Simulation summary

one-shot HSE06 on r²SCAN+rVV10 orbitals and geometries predicts that a free-standing (001) film of 2 cation layers cut from polar orthorhombic (Pca21) HfO2 (polar axis c, with 1 × (F⁻ added on the positive face and O replaced by F on the negative face) per 26 Å² cell, faces named by its polarization as cut) (remark: not checked against measurements; the film left that phase as it relaxed, and what it became depends on the search; rough, as the bare film leaves this phase) has a reaction energy ΔEr of the bare film with HF, releasing H2O, per pair of charges placed on the faces (negative if exothermic) of -1.416 eV.